Q: What does RPBE//r2SCAN+rVV10 give for the removal of one surface atom as YCl3(g) on hydroxylated bixbyite Y2O3(111) (3.1 bridging OH nm⁻²) after exchange of 3.1 OH nm⁻² for Cl (surface unit cell of 1.94 nm²) (remark: not checked against measurements; an upper bound)?
A: The E_removal (easiest site found, any ligands from the surface) is 5.85 eV.

Task: estimate the r2SCAN with half a core hole result for an O atom (neighbours Ga at 1.87 Å (which has 4 O), In at 2.17 Å (5 O), In at 2.21 Å (6 O); 2.96 Å from the defect) at an O vacancy (charge 0; the missing O was bonded to 1 In, 1 Ga and 2 Zn; nearest metals Ga at 1.7 Å, Zn at 1.8 Å, Zn at 1.9 Å, In at 2.6 Å and Ga at 3.3 Å) in amorphous In-Ga-Zn-O (In:Ga:Zn = 3:1:2) (1 eV broadening, energies calibrated against the measured ZnO peak) (remark: such values missed their lab check; a learned potential made the glass).
Answer: O K-edge XANES onset energy at σ = 0.25 Mb 531.31 eV, centroid energy of the O K-edge absorption spectrum between 528 and 548 eV 538.45 eV, 1st peak energy in O K-XANES (of 3 peaks) 534.4 eV, absorption peak position E_peak at the O K edge (peak 2 of 3) 537.8 eV and O K-edge absorption peak energy (3rd of 3 peaks) 547.1 eV

Q: What does rev-vdW-DF2 give for OCHC(O)O adsorbed on Cu(111)?
A: The net atoms-in-molecules (AIM) charge of the adsorbate is -0.66 e, the Δφ on adsorption at 0.9 nm² per adsorbate is 0.43 eV and the upper end of the adsorbate's harmonic vibrational spectrum is 2839 cm⁻¹.

Task: estimate the r2SCAN with semicore states result for an O atom (bonded to 4 In at 2.06 to 2.24 Å) in amorphous In-Ga-Zn-O (In:Ga:Zn = 4:1:1) (defect-free, melt-quenched sample 1) (remark: such values missed their lab check; a learned potential made the glass).
Answer: ¹⁷O QCC (C_Q) 2.05 MHz

Q: What does HSE06 (relaxed in HSE06) give for an interstitial O2 molecule in amorphous In-Ga-Zn oxide (In:Ga:Zn = 3:1:1) (at a site beside a void where it rests at charge 0 as a triplet O2 molecule, with O bonded to In at 2.59 Å, and O bonded to no metal) (remark: a learned potential made the glass; not checked against measurements, and a related check on crystals missed; one site in one model; includes a lasting rearrangement of the glass)?
A: The effective U of the defect is 0.39 eV.

Task: estimate the transition-state theory on HSE06-D3(BJ)//r2SCAN+rVV10 result for the ligand transfer F* + SiCl4 → Cl* + SiFCl3, which hands Cl to a top Hf atom (originally bonded to 5 F and 3 O; already with 1 Cl in place of as many F) on fluorinated (-111)-oriented slab of monoclinic HfO2 with 18.3 × 10¹⁴ fluorine atoms per cm² (surface unit cell of 1.31 nm²) (remark: r2SCAN+rVV10 missed its lab check on barriers; a higher saddle may lie on the way; the products lie above the transition state; the starting surface has a lower form; the surface is metastable, as it has a lower form).
Answer: log10 of the rate per vacant site in s⁻¹ for barrier crossing from the gas phase, 1 Torr and 150 °C -8.4, log10 of the rate per vacant site in s⁻¹ for barrier crossing from the gas phase, 1 Torr and 250 °C -6.8, log10 of the rate per vacant site in s⁻¹ for barrier crossing from the gas phase, 1 Torr and 350 °C -5.6, log10 of the rate constant (s⁻¹) from the adsorbed state at 150 °C -3.9, log10 of the rate constant (s⁻¹) from the adsorbed state at 250 °C -1.1 and log10 of the rate constant (s⁻¹) from the adsorbed state at 350 °C 0.8

Task: estimate the transition-state theory on optB88-vdW//r2SCAN+rVV10 result for tricarbonyl(trimethylenemethane)ruthenium adsorbed on a full inhibitor layer of HCOOH (bound by HCOOH + OH* → CHO2* + H2O; 1.4 per nm²) on methylated amorphous SiO2 as a model for SiOCH, with 2.8 Si–CH3 nm⁻² and 1.4 OH nm⁻² (surface cell area 1.45 nm², p = 10 Pa) (remark: not checked against measurements; one patch of a glass that a learned potential made; the slab may have a lower form; with estimated vibrations).
Answer: common logarithm of the fraction of sites occupied by the intact molecule at equilibrium at 250 °C, disregarding reactions -8.2

Task: estimate the hybrid DFT (HSE06) result for a H-on-Se substitution in monoclinic As2Se3 in C2/m, #12 (Wyckoff letter i, multiplicity 4, bonded to 3 As, mean bond length 2.64 Å) (remark: this method missed its lab check).
Answer: ε(1+/1-) − Ev 0.56 eV and Ec − ε(1+/1-) 0.46 eV

Q: What does ωB97M-V//r2SCAN+rVV10 give for the reaction Al(C2H5)* + F* + C2H6(g) → Al(C2H5)2* + HF(g) at the added Al atom (originally bonded to 5 F) on alpha-AlF3 (01-12) slab with one surplus AlF3 formula unit on the surface (surface unit cell of 1.92 nm²) (remark: not checked against measurements; a state may be metastable)?
A: The reaction energy of ligand uptake is 2.36 eV.

Task: estimate the r2SCAN+rVV10 result for (Er, H) co-doped rutile TiO2 (1 Ti-site Er and 1 interstitial H in 8 f.u.) (lowest-energy configuration in the search, zero-stress geometry, symmetry P1, a ≤ b along the parent rutile axes) (remark: not checked against measurements).
Answer: lattice parameter a 4.619 Å, lattice parameter b 4.739 Å, lattice parameter c 3.021 Å, cell volume per formula unit 33.03 Å3 and maximum angular distortion of the unit cell from 90° 2.7 degrees

Q: What does HISS give for a Cd-on-Ga substitution next to a N-site vacancy in wurtzite GaN (total spin moment of 0 μB in the +2 charge state and 1 μB in the +1 charge state) (remark: one charge is never the lowest (negative U); such barriers missed their lab check, and real ones can be far lower)?
A: The Marcus barrier for electron capture in charge state +2 is 1.06 eV, the classical hole capture barrier at charge +1 from the configuration coordinate diagram is 0.02 eV and the Eb (Marcus), hole capture, q = +1 is 0.01 eV.

Q: What does r2SCAN with HSE06 band edges give for a Ga-on-Ge substitution in tetragonal GeSi3 in P-4m2, #115 (alloy with ordered site occupancies) (remark: this method missed its lab check)?
A: The most positive stable charge is 0.00 e and the lower limit of the stable charge states is -1 e.

Q: What does r2SCAN with HSE06 band edges give for Cl at an interstitial site in orthorhombic Ta3N5 in Cmcm, #63 (remark: a lower state may be missing)?
A: The most positive stable charge is 1 e and the lower limit of the stable charge states is -1 e.

Q: What does r2SCAN+rVV10 give for the band of the Ge-H stretch of GeH bonded to three Ge (3 modes per cell) at the reacting site after the step Ge-H* + Hf(NMe2)4 → Ge-Hf(NMe2)3* + HNMe2 on Ge(100)-(2×1), with one H on each dimer atom (1.3 nm² cell) (remark: not checked against measurements; this method's intensities are noisy on Si and Ge, and weak ones by twofold or more; the product may have lower forms)?
A: The IR band intensity per simulation cell (electric field along the surface normal) is 72 km/mol.

Q: What does r2SCAN on r2SCAN+rVV10 geometries give for a B atom (in C2H6B; bonded to 2 C, and to Si of the surface) of reacted BMe3 (split into C2H6B (on Si) and CH3 (on Si)) on clean Si(100)-p(2×2) surface with asymmetric dimers (θ = 0.85 nm⁻²) (remark: other products may be lower)?
A: The initial-state Bader charge of B (no core hole) is 0.92 e.

Q: What does r2SCAN + a Boltzmann size-effect model give for LuRh3B2 in P6/mmm ((10-10) top surface, current in that plane and perpendicular to [0001], single crystal with fully diffuse surfaces) (remark: not checked against measurements; its bulk resistivity comes from a calculation that missed its lab check)?
A: The resistivity at 295 K for a film thickness of 5 nm is 115 μΩ-cm, the resistivity at 295 K for a film thickness of 10 nm is 102 μΩ-cm and the resistivity at 295 K for a film thickness of 20 nm is 95.2 μΩ-cm.